free-standing (100) slab of polar orthorhombic (Pca21) Hf₀.₅Zr₀.₅O₂ with 6 cation layers, P ∥ c, alternating Hf/Zr planes, 2 HF(ads)/26 Å² on each face by one-shot HSE06 on r2SCAN+rVV10 orbitals and geometries (remark: not checked against measurements; sensitive to the arrangement of H; the k-mesh can miss a band edge) → electron affinity χ of the positively poled surface, referenced to the bulk conduction band minimum 2.54 eV, E_vac − E_CBM(bulk) at the negative polar face 2.72 eV
m-HfO₂ (011) slab in vacuum (P21/c, 8 cation layers), 2 Cl in place of one O, substitution density 1 per 37 Å² on each surface by r2SCAN+rVV10 (remark: not checked against measurements; the k-mesh can miss a band edge) → electron affinity measured from the bulk EC to the mean of the two surface vacuum levels 4.22 eV
a free-standing (111) film of 5 cation layers cut from monoclinic (P21/c) ZrO2, with 2 × (O replaced by 2 F) on each face per 49 Å² cell by r2SCAN+rVV10 (remark: not checked against measurements; the k-mesh can miss a band edge) → electron affinity measured from the bulk EC to the mean of the two surface vacuum levels 4.32 eV